Formula	Space group	System	Functional	WF [eV]
Ca2Au2Al	-	(100) slab, approximately 15 Å thick, indexed in the unit cell of the ordered structure	DFT (PBEsol)	2.81
hexagonal MoCo5	P-62m	(10-10) facet, 7.5 Å thin film	r2SCAN+rVV10	4.60